Task: estimate the B3LYP-D4/C-PCM result for the third transition state in the aqueous cleavage of the Si-Si bond of SiH2(OH)-Si(GeH3)3 (a cluster model of SiGe) by F⁻ (3 further explicit waters, etchant at 1 mol/L, associative path; at this point: H transfer).
Answer: Si-Si distance (bond to the leaving group) 4.094 Å and magnitude of the imaginary frequency 1006 cm-1